Calculated properties

Task: estimate the HSE06 result for P on Ge's site next to S on Ge's site in diamond-cubic Ge (Fd-3m) (at the measured lattice, charge +1, C3v symmetry).
Answer: mean P–Ge distance over 3 neighbors of the defect P atom in a 64-site cell with one k-point 2.342 angstrom and mean S–Ge distance over 3 neighbors of the defect S atom in a 64-site cell with one k-point 2.375 angstrom